Computed values

Crystal  Space group  observed  Method  Cohesive energy [eV/atom]
Ag  Fm-3m, No. 225  cohesive energy = 284.6 kJ/mol (fcc)  RPBE  2.02
Ru  P63/mmc  Ru (hcp, P63/mmc): cohesive energy = 6.615 eV per atom (0 K)  RPBE  5.98